Calculated properties

* HfTiO4 (hafnium titanate) (Pca2_1), (010)-oriented surface, on: cation: r²SCAN H2O adsorption energy at a metal or metalloid cation site -1.34 eV, NH3 adsorption energy at a metal or metalloid cation site -1.46 eV, adsorption energy difference (H2O minus NH3) at a metal or metalloid cation site 0.12 eV
* anatase titanium dioxide(101) surface (I4_1/amd), on: cation, u: Ti 5: r2SCAN+U with 5 eV on Ti H2O adsorption energy at a metal or metalloid cation site -0.98 eV, NH3 adsorption energy at a metal or metalloid cation site -1.18 eV, adsorption energy difference (H2O minus NH3) at a metal or metalloid cation site 0.20 eV